Computed values

HfV₂H (P6₃/mmc, No. 194) / DFT-PBE / crystallographic density D_x: 8.93 g/cm^3 / signed distance to the hull of all other phases (positive above): 75 meV per atom / E_coh: 4.98 eV/atom / electronic DOS g(E_F): 1.36 per eV per atom
AlW₃N₆ (C2/m, No. 12) / DFT-r2SCAN / modulus of rigidity (G): 226 GPa / E-modulus: 550 GPa
CaIr4B4 (P42/n) / DFT-PBE / modulus of rigidity (G): 67.8 GPa / E-modulus: 185 GPa
LiPb₂GdS₄ (I4/mmm, No. 139) / DFT-r2SCAN / magnetic moment: 0.00 μB per atom